Calculated properties

1. Be4Te3O (No. 38): GGA-PBEsol (remark: doubtful: the cell and its end members may not have kept one structure) enthalpy of mixing ΔH_mix from the P42/mnm end members BeO and BeTe 380.6 meV/atom